| Formula | Case | Functional | Remark | Quadrupole coupling C_Q of ¹⁷O [MHz] |
|---|---|---|---|---|
| amorphous InGaZnO4 | O atom (bonded to 1 In, 1 Ga and 2 Zn; 3.63 Å from the defect) at interstitial H (charge +1; as a hydroxyl; nearest metals Ga at 2.3 Å, Zn at 2.5 Å, Zn at 2.5 Å, In at 2.6 Å and Zn at 2.7 Å) | HSE06 on r2SCAN geometries | such values missed their lab check; a learned potential made the glass | -2.94 |